Simulation summary

Calculations on tetragonal Hf2TiN3 (I4/mmm) with DFT (r2SCAN) yield a quadrupole coupling size (Ti) of 6.88 MHz and a highest NQR line (Ti) of 1.47 MHz. With r2SCAN+rVV10, we obtain for CdSe (I4/m) a nearest neighbours (Cd–Se) of 2.59 Å.